With r²SCAN+U+rVV10, we obtain for CsRbCo<sub>2</sub>Br<sub>8</sub> (space group P-1) a conduction-band effective mass at 5° from [110] of 12 m₀.
With r2SCAN, we obtain for Sr<sub>2</sub>Y<sub>2</sub>Sn<sub>2</sub>S (space group I4/mmm) a shear modulus of elasticity of 30.6 GPa, a Young's modulus of 75.5 GPa, a Poisson's ratio of 0.23, a mass density of 4.51 g cm⁻³, a modulus of hydrostatic compression of 46.8 GPa and an A^U of 0.83.